r²SCAN ΔSCF on r²SCAN+rVV10 geometries run on clean wurtzite ZnO(10-10), surface Zn atom (bonded to 4 O; 1.1 Å below the adsorbate-free surface's top heavy atom) beside the adsorbed product of the step AlMe2* → AlMe* + Me* (earlier: AlMe3 monomer dissociates at its bond to Me), coverage 0.75 per nm² (remark: its lab check passed, but had no case like this; the product may have lower forms) finished: core-level Zn 2p3/2 binding-energy shift (relative to the substrate's own line) = 0.39 eV, initial-state part of the Zn 2p3/2 shift (relative to the substrate's own line) = 0.47 eV, final-state (screening) part of the Zn 2p3/2 shift (relative to the substrate's own line) = -0.08 eV